Computed values

| formula | space group | system | theory | result |
|---|---|---|---|---|
| Sc2ZrN3 | Immm | - | DFT-HSE06 | volume 11.5 Å3/atom |
| RbHgScF$_{6}$ | P312, #149 | +2.4% uniaxial strain along [11-20], other dimensions held | DFT-HSE06 | calculated band gap E$_{g}$ 5.36 eV |